Computed values

HSE06 hybrid DFT gives Ag11AuSn4 [Pm] (distant pair) (remark: doubtful) a near-Fermi-level density of states (DOS, window half-width ≈ 0.4 eV) of 0.250 states/eV per atom.
rVV10 predicts that Mg replacing Mn in AlB2-type manganese diboride [P6/mmm] (1 in every 8 substituted) has a near-Fermi-level density of states (DOS, window half-width ≈ 0.4 eV) of 0.308 states/eV per atom, a spin polarization near EF of 10.58 %, a total magnetic moment per cell of 3.698 μ_B and a maximum site-projected spin moment of 2.606 μ_B.
DFT (PBEsol) predicts that Y4IrAg3 [P4/mmm] has a near-Fermi-level density of states (DOS, window half-width ≈ 0.2 eV) of 0.760 states/eV per atom.
HSE06 hybrid DFT predicts that Ca5MgS6(010) surface [C2/m] (slab thickness = 11.8 Å) has a calculated energy band gap of 3.37 eV.
HSE12+SOC predicts that the (100) surface of ScAlGe [C2/m] (12.3 Å film) has an E_vac − EF of 3.50 eV.
r2SCAN meta-GGA predicts that a neutral S-on-Sn antisite in Cd2SnS2Se [P3m1] (24-atom cell) has an average outward displacement of the defect's nearest neighbors of 0.005 Å and a largest host-atom relaxation distance of 0.458 Å.
r2SCAN meta-GGA gives CoRuCuAl3 [I4/mmm] an E_f of -0.55 eV atom⁻¹.
r2SCAN meta-GGA gives Co2NiCu(11-20) surface [R3m] (slab thickness = 4.9 Å) a calculated energy band gap of 0.00 eV.